[HSE06@PBE] NaNbO3 (space group R3c), (11-20) surface, 11.0 Å film: calculated band gap = 4.42 eV; vs measured: bulk NaNbO3 (Pbcm): band gap 3.48 eV